{"formula": "Nb₂VN₃", "sg": "Immm, #71", "xc": "DFT (PBEsol)", "calculated band gap [eV]": 0.00}
{"formula": "ordered Cs₀.₅Rb₀.₅H", "sg": "P4/mmm, #123", "xc": "PBE0", "calculated band gap [eV]": 3.78}